First-principles data

Q: What does r2SCAN + T-matrix and Boltzmann transport give for a Ti<sub>B</sub> center in cubic BAs (q = -1, spin moment 2 μB, Ti relaxed off-site into an interstitial-vacancy-like configuration, defect density 1e20 cm⁻³, T = 300 K, RTA without phonon-carrier scattering) (remark: this method missed its lab check on dopants that give free carriers; leaves out scattering by the defect's spin or reorientation)?
A: The phonon frequency (below which 50% of the heat is carried) is 1.2 THz and the phonon mean free path (below which 50% of the heat is carried) is 2700 nm.

Task: estimate the r2SCAN + T-matrix and Boltzmann transport result for a Co<sub>In</sub> center in c-In<sub>2</sub>O<sub>3</sub> (site In (S<sub>6</sub>), q = +1, 1 unpaired electron, free-carrier scattering off, N<sub>def</sub> = 1×10²⁰/cm³, T = 300 K, relaxation-time approximation) (remark: this method missed its lab check on dopants that give free carriers; the defect's scattering is probably a little low; leaves out scattering by the defect's spin or reorientation; the change in the bonds probably reaches beyond the atoms calculated).
Answer: phonon frequency (below which 50% of the heat is carried) 1.5 THz and phonon mean free path (below which 50% of the heat is carried) 130 nm

Task: estimate the HSE06 (partly with r2SCAN force constants) + T-matrix and Boltzmann transport result for an Au<sub>i</sub> center in AlN (BTE-RTA, T = 300 K, q = +1, n<sub>def</sub> = 1e20 cm⁻³, carrier-phonon scattering not included) (remark: the same calculation in r2SCAN missed its lab check on dopants that give free carriers; the defect's scattering is probably a little low; rough, as an atom is too loosely held to be harmonic).
Answer: phonon frequency (below which 50% of the heat is carried) 6.0 THz and phonon mean free path (below which 50% of the heat is carried) 51 nm

Task: estimate the HSE06 (partly with r2SCAN force constants) + T-matrix and Boltzmann transport result for the O vacancy in monoclinic ZrO<sub>2</sub> (threefold O site, neutral charge state, defect density 1e20 cm⁻³, 300 K, SMRTA) (remark: the same calculation in r2SCAN missed its lab check; the change in the bonds probably reaches beyond the atoms calculated; the host's anharmonic force constants fit less well than usual; a lower structure may have been missed; this charge state may not be the stable one).
Answer: phonon frequency (below which 50% of the heat is carried) 2.8 THz and phonon mean free path (below which 50% of the heat is carried) 24 nm